* low-density amorphous InGaZnO$_{4}$ (4.75 g/cm³), O atom (neighbours Ga at 1.82 Å (which has 4 O), Zn at 1.98 Å (4 O), In at 2.04 Å (5 O); 2.95 Å from the defect) at interstitial H (charge -1; as H on metal; nearest metals In at 1.8 Å, Ga at 2.8 Å, In at 3.1 Å, In at 3.1 Å and Zn at 3.2 Å): HSE06 on r2SCAN geometries (remark: such values missed their lab check; a learned potential made the glass; usually not the lowest form at this charge) electric quadrupole coupling constant C_Q of the O-17 nucleus 4.08 MHz, EFG asymmetry parameter η 0.88